First-principles data

Within hybrid DFT (HSE06), wurtzite Al0.67Sc0.33N co-doped with Zn (2.08% of cation sites) and Hf (2.08% of cation sites) (fully relaxed, single Al30Sc16HfZnN48 SQS, single domain) (remark: not checked against measurements) is found to have a piezoelectric coefficient e33 of 2.63 C/m², a piezoelectric coefficient e31 of -0.72 C/m², a piezoelectric coefficient e15 of -0.23 C/m² and a thin-film piezoelectric stress constant e31,f (clamped) of -2.47 C/m². polar o-Hf0.5Zr0.5O2 with 12.5% of the cations replaced by Sn (no applied stress, random alloy modelled by one Hf14Zr14Sn4O64 SQS, single-domain, axis convention: 1 the longest axis, 3 parallel to P on the fluorite-referenced branch) was studied in r²SCAN+rVV10 (remark: not checked against measurements), where its piezoelectric coefficient e33 equals -2.23 C/m², its piezoelectric coefficient e31 equals -2.97 C/m², its piezoelectric coefficient e32 equals -2.05 C/m², its piezoelectric coefficient e15 equals -0.42 C/m² and its piezoelectric coefficient e24 equals 0.46 C/m². wurtzite Al0.75Sc0.25N co-doped with Zn (8.33% of cation sites) and Hf (8.33% of cation sites) (fully relaxed, single Al28Sc12Hf4Zn4N48 SQS, single domain) was studied in DFT (r2SCAN) (remark: not checked against measurements), where its piezoelectric coefficient e33 equals 2.46 C/m², its piezoelectric coefficient e31 equals -0.68 C/m², its piezoelectric coefficient e15 equals -0.26 C/m² and its thin-film piezoelectric stress constant e31,f (clamped) equals -2.21 C/m². Within DFT (r2SCAN), polar orthorhombic (Pca21) ZrO2 with Sc on 3.12% of the cation sites and Cl on 1.56% of the anion sites (no applied stress, random alloy modelled by one Zr31ScO63Cl SQS, single-domain, axis convention: 1 the longest axis, 3 parallel to P on the fluorite-referenced branch) (remark: not checked against measurements) is found to have a piezoelectric coefficient e33 of -1.60 C/m², a piezoelectric coefficient e31 of -2.14 C/m², a piezoelectric coefficient e32 of -2.01 C/m², a piezoelectric coefficient e15 of -0.36 C/m² and a piezoelectric coefficient e24 of 0.70 C/m². polar o-Hf0.5Zr0.5O2 co-doped on the cation sublattice with Y (12.5%) and Nb (12.5%) (no applied stress, random alloy modelled by one Hf12Zr12Y4Nb4O64 SQS, single-domain, axis convention: 1 the longest axis, 3 parallel to P on the fluorite-referenced branch) was studied in DFT-PBEsol (remark: not checked against measurements), where its piezoelectric coefficient e33 equals -1.66 C/m², its piezoelectric coefficient e31 equals -2.00 C/m², its piezoelectric coefficient e32 equals -1.78 C/m², its piezoelectric coefficient e15 equals -0.31 C/m² and its piezoelectric coefficient e24 equals 0.82 C/m². polar orthorhombic (Pca21) ZrO2 ((101) film at +2% biaxial strain, single domain, axis 1 the long one and 3 along the polarization as counted from fluorite) was studied in r²SCAN+rVV10 (remark: not checked against measurements), where its piezoelectric coefficient e33 equals -1.70 C/m², its piezoelectric coefficient e31 equals -2.48 C/m², its piezoelectric coefficient e32 equals -1.92 C/m², its piezoelectric coefficient e15 equals -0.32 C/m² and its piezoelectric coefficient e24 equals 0.79 C/m². Within DFT (LDA), HfO2, polar orthorhombic Pca21 structure, O sublattice 6.25% vacant with no charge compensation (zero external stress, Hf32O60 periodic cell, one domain, index 1 for the long axis and 3 for the polar axis, pointing along P relative to fluorite) (remark: not checked against measurements) is found to have a piezoelectric coefficient e33 of -2.23 C/m², a piezoelectric coefficient e31 of -1.13 C/m², a piezoelectric coefficient e32 of -1.44 C/m², a piezoelectric coefficient e15 of -0.06 C/m² and a piezoelectric coefficient e24 of 0.77 C/m². Y-substituted wurtzite Zn0.67Mg0.33O (cation-site fraction 4.17%) with compensating cation vacancies (cation-site fraction 2.08%) (fully relaxed, single Zn29Mg16Y2O48 SQS, single domain) was studied in DFT (LDA) (remark: not checked against measurements), where its piezoelectric coefficient e33 equals 1.68 C/m², its piezoelectric coefficient e31 equals -0.58 C/m², its piezoelectric coefficient e15 equals -0.42 C/m² and its thin-film piezoelectric stress constant e31,f (clamped) equals -1.62 C/m². wurtzite Al0.75Sc0.25N co-doped with Ca (8.33% of cation sites) and Zr (8.33% of cation sites) (fully relaxed, single Al28Sc12Zr4Ca4N48 SQS, single domain) was studied in hybrid DFT (HSE06) (remark: not checked against measurements), where its piezoelectric coefficient e33 equals 2.65 C/m², its piezoelectric coefficient e31 equals -0.72 C/m², its piezoelectric coefficient e15 equals -0.26 C/m² and its thin-film piezoelectric stress constant e31,f (clamped) equals -2.54 C/m². Within DFT (LDA), Sc-doped wurtzite GaN (33.3% of cations replaced), dopants in full columns along [0001] (no external stress, supercell composition Ga32Sc16N48, one polar domain) (remark: not checked against measurements) is found to have a piezoelectric coefficient e33 of 1.65 C/m², a piezoelectric coefficient e31 of -0.54 C/m², a piezoelectric coefficient e15 of -0.30 C/m² and a thin-film piezoelectric stress constant e31,f (clamped) of -1.38 C/m². Within DFT (LDA), polar o-Hf0.5Zr0.5O2 with 12.5% of the cations replaced by Ce (Hf14Zr14Ce4O64 SQS (one configuration), (111) film, in-plane strain 0% biaxial, single domain, long axis labelled 1, polarization axis labelled 3 with its sense taken from the fluorite parent) (remark: not checked against measurements) is found to have a piezoelectric coefficient e33 of -1.60 C/m², a piezoelectric coefficient e31 of -0.95 C/m², a piezoelectric coefficient e32 of -1.32 C/m², a piezoelectric coefficient e15 of -0.05 C/m² and a piezoelectric coefficient e24 of 0.76 C/m². the polar Pca2₁ phase of ZrO2 with 6.25 cat.% Bi and compensating vacancies on 1.56% of O sites (no applied stress, random alloy modelled by one Zr30Bi2O63 SQS, single-domain, axis convention: 1 the longest axis, 3 parallel to P on the fluorite-referenced branch) was studied in DFT (r2SCAN) (remark: not checked against measurements), where its piezoelectric coefficient e33 equals -1.36 C/m², its piezoelectric coefficient e31 equals -2.05 C/m², its piezoelectric coefficient e32 equals -1.90 C/m², its piezoelectric coefficient e15 equals -0.37 C/m² and its piezoelectric coefficient e24 equals 0.67 C/m². Within DFT (LDA), polar o-Hf0.5Zr0.5O2 co-doped on the cation sublattice with Ga (3.12%) and Ta (3.12%) (no applied stress, random alloy modelled by one Hf15Zr15GaTaO64 SQS, single-domain, axis convention: 1 the longest axis, 3 parallel to P on the fluorite-referenced branch) (remark: not checked against measurements) is found to have a piezoelectric coefficient e33 of -1.69 C/m², a piezoelectric coefficient e31 of -1.54 C/m², a piezoelectric coefficient e32 of -1.63 C/m², a piezoelectric coefficient e15 of -0.22 C/m² and a piezoelectric coefficient e24 of 0.76 C/m². Within DFT-PBEsol, polar o-ZrO2 co-doped on the cation sublattice with Ca (3.12%) and Mo (3.12%) (no applied stress, random alloy modelled by one Zr30CaMoO64 SQS, single-domain, axis convention: 1 the longest axis, 3 parallel to P on the fluorite-referenced branch) (remark: not checked against measurements) is found to have a piezoelectric coefficient e33 of -1.71 C/m², a piezoelectric coefficient e31 of -2.16 C/m², a piezoelectric coefficient e32 of -1.98 C/m², a piezoelectric coefficient e15 of -0.31 C/m² and a piezoelectric coefficient e24 of 0.82 C/m². Within r²SCAN+rVV10, wurtzite AlN co-doped with Zn (16.7% of cation sites) and Hf (16.7% of cation sites) ((0001) film, equibiaxial strain -1%, one SQS realization (Al32Zn8Hf8N48), single polarization domain) (remark: not checked against measurements) is found to have a piezoelectric coefficient e33 of 1.86 C/m², a piezoelectric coefficient e31 of -0.70 C/m², a piezoelectric coefficient e15 of -0.38 C/m² and a thin-film piezoelectric stress constant e31,f (clamped) of -1.51 C/m². Within DFT (r2SCAN), the polar Pca2₁ phase of HfO2 with 3.12 cat.% Ba and compensating vacancies on 1.56% of O sites (Hf31BaO63 SQS (one configuration), (111) film, in-plane strain +2% biaxial, single domain, long axis labelled 1, polarization axis labelled 3 with its sense taken from the fluorite parent) (remark: not checked against measurements) is found to have a piezoelectric coefficient e33 of -1.67 C/m², a piezoelectric coefficient e31 of -3.41 C/m², a piezoelectric coefficient e32 of -2.02 C/m², a piezoelectric coefficient e15 of -0.65 C/m² and a piezoelectric coefficient e24 of 0.38 C/m². Within r²SCAN+rVV10, charge-compensated Gd/Sc co-doped polar orthorhombic ZrO2 (Pca2_1) with Gd on 6.25% and Sc on 6.25% of cation sites and vacancies on 3.12% of O sites (no applied stress, random alloy modelled by one Zr28Gd2Sc2O62 SQS, single-domain, axis convention: 1 the longest axis, 3 parallel to P on the fluorite-referenced branch) (remark: not checked against measurements; a more distorted form of the stress-free polar phase is lower) is found to have a piezoelectric coefficient e33 of -1.22 C/m², a piezoelectric coefficient e31 of -0.54 C/m², a piezoelectric coefficient e32 of -1.67 C/m², a piezoelectric coefficient e15 of -0.01 C/m² and a piezoelectric coefficient e24 of 0.75 C/m². Within r²SCAN+rVV10, Zr-substituted wurtzite Al0.75Sc0.25N (cation-site fraction 6.25%) with compensating cation vacancies (cation-site fraction 2.08%) ((0001) film, equibiaxial strain +3%, one SQS realization (Al32Sc12Zr3N48), single polarization domain) (remark: not checked against measurements; functionals disagree widely) is found to have a piezoelectric coefficient e33 of 6.95 C/m². wurtzite AlN with B on 8.33% of the cation sites and Gd on 8.33% of the cation sites (stress-free, one quasi-random Al40B4Gd4N48 cell, single domain) was studied in r²SCAN+rVV10 (remark: not checked against measurements), where its piezoelectric coefficient e33 equals 1.70 C/m², its piezoelectric coefficient e31 equals -0.45 C/m², its piezoelectric coefficient e15 equals -0.33 C/m² and its thin-film piezoelectric stress constant e31,f (clamped) equals -1.07 C/m². Within DFT (LDA), the polar Pca2₁ phase of ZrO2 with 6.25 cat.% Ga and compensating vacancies on 1.56% of O sites (Zr30Ga2O63 SQS (one configuration), (111) film, in-plane strain +2% biaxial, single domain, long axis labelled 1, polarization axis labelled 3 with its sense taken from the fluorite parent) (remark: not checked against measurements) is found to have a piezoelectric coefficient e33 of -1.29 C/m², a piezoelectric coefficient e31 of -0.94 C/m², a piezoelectric coefficient e32 of -2.14 C/m², a piezoelectric coefficient e15 of -0.10 C/m² and a piezoelectric coefficient e24 of 1.20 C/m². wurtzite AlN with P on 8.33% of the anion sites (stress-free, Al48P4N44 cell, single domain) was studied in DFT (LDA) (remark: not checked against measurements), where its piezoelectric coefficient e33 equals 1.66 C/m², its piezoelectric coefficient e31 equals -0.56 C/m², its piezoelectric coefficient e15 equals -0.33 C/m² and its thin-film piezoelectric stress constant e31,f (clamped) equals -1.04 C/m². Within hybrid DFT (HSE06), wurtzite ZnO with Na on 4.17% of the cation sites and Y on 4.17% of the cation sites (stress-free, one quasi-random Zn44Na2Y2O48 cell, single domain) (remark: not checked against measurements) is found to have a piezoelectric coefficient e33 of 1.39 C/m², a piezoelectric coefficient e31 of -0.59 C/m², a piezoelectric coefficient e15 of -0.42 C/m² and a thin-film piezoelectric stress constant e31,f (clamped) of -1.35 C/m². Within DFT (LDA), wurtzite AlN alloyed with Y at 33.3% of the cation sites ((0001) film, equibiaxial strain -2%, one SQS realization (Al32Y16N48), single polarization domain) (remark: not checked against measurements) is found to have a piezoelectric coefficient e33 of 1.80 C/m², a piezoelectric coefficient e31 of -0.94 C/m², a piezoelectric coefficient e15 of -0.66 C/m² and a thin-film piezoelectric stress constant e31,f (clamped) of -1.93 C/m². polar orthorhombic (Pca21) ZrO2 with Mg on 3.12% of the cation sites and compensating vacancies on 1.56% of the O sites ((001) film at +1% biaxial strain, one quasi-random Zr31MgO63 cell, single domain, axis 1 the long one and 3 along the polarization as counted from fluorite) was studied in DFT-PBEsol (remark: not checked against measurements), where its piezoelectric coefficient e33 equals -1.71 C/m², its piezoelectric coefficient e31 equals -1.98 C/m², its piezoelectric coefficient e32 equals -1.84 C/m², its piezoelectric coefficient e15 equals -0.37 C/m² and its piezoelectric coefficient e24 equals 0.67 C/m².